r2SCAN gives Mg₂BeO₃ (Cc) a formation energy of -2.80 eV per atom. PBEsol predicts that Ru₅PtAl₆ (C2/m) (remark: doubtful: it relaxed to a cell whose proportions differ from the given one's by over 8%) has a volume of 13.3 Å³ per atom. r2SCAN predicts that WGe (P213) has a density of states within about 0.2 eV of the Fermi level of 0.579 states/eV per atom. PBEsol gives SnGeO₄ (I4̄m2) a volume of 12.2 Å³ per atom. HSE06 gives SrCo₂In₂ (I4/mmm) (on the lattice of SrIr2In2) (remark: doubtful; without LO-TO splitting) a highest zone-center phonon frequency of 293 cm⁻¹. AM05 gives SrIrRhB2 (I-4m2) (remark: doubtful: it includes the strain energy of another functional's geometry) a formation energy of -0.51 eV per atom. r2SCAN gives BaCuAl₃ (I4mm) a resistivity times mean free path, ρλ (along c) of 21.15 10⁻¹⁶ Ω m². PBEsol gives RhAl (P4₂/mmc) a density of states within about 0.2 eV of the Fermi level of 0.652 states/eV per atom. r2SCAN+SOC gives MgTiIrGa (F4̄3m) (+2% uniaxial strain along [111], other dimensions held) a calculated smallest direct gap of 1.242 eV. MACE-MPA-0 (machine-learned potential) predicts that Cs3AuCl2 (I4/mmm) has a volume of 45.2 Å³ per atom. HSE06 gives AlLaNi₂As₂ (P3̄m1) a density of states within about 0.2 eV of the Fermi level of 0.072 states/eV per atom. HSEsol+SOC predicts that VW₃ (P4/mmm) has a calculated band gap of 0.00 eV. PET-OMat-S (machine-learned potential) gives ZrTaRu (I4mm) (remark: without LO-TO splitting) a highest zone-center phonon frequency of 216 cm⁻¹. PBEsol gives NbW₂Mo₉ (Immm) (+1.5% biaxial strain in the (010) plane, other dimensions held) a lowest optical phonon at the zone centre (negative if imaginary) of 131.0 cm⁻¹. GFN1-xTB (tight binding) predicts that B₃NP₂ (Imm2) has a mean electron effective mass of 1.14 electron masses. MACE-MPA-0 (machine-learned potential) predicts that Ag₃SbO₄ (R3c) (remark: doubtful) has a shear modulus (Hill average) of 8.48 GPa, a Young's modulus (Hill average) of 24.48 GPa, an elastic constant C11 of 83.32 GPa, an elastic constant C12 of 65.72 GPa, an elastic constant C13 of 68.70 GPa and an elastic constant C33 of 79.43 GPa. BEEF-vdW predicts that NiIn₂S₄ (C2/m) has a volume of 23.9 Å³ per atom. PBEsol gives Na₂BaSrAs₂ (P4̄m2) (remark: doubtful) a static dielectric constant of 10.9. TM predicts that Zr₂N₂O (I4/mmm) has a formation energy of -2.12 eV per atom. HSE06 predicts that MgFeO₄ (Pnc2) has a calculated band gap of 1.05 eV. PET-OMAD-S (machine-learned potential) predicts that CuGe4S2Se3 (R3m) has a formation energy of -0.23 eV per atom. HSE06 gives RbGdIn₂I₆ (R3) a lowest optical phonon at the zone centre (negative if imaginary) of 24.57 cm⁻¹. PBEsol predicts that Heusler YAu₂In (remark: doubtful) has a mean Fermi velocity of 8.354 10⁵ m/s. r2SCAN predicts that RePd₈ (I4/mmm) has a density of 12.94 g/cm³, a mean distance to the nearest neighbour of 2.682 Å, a lattice constant a of 8.254 Å, a lattice constant c of 3.909 Å and a mean distance from the Pd site to its 12 nearest neighbours of 2.762 Å.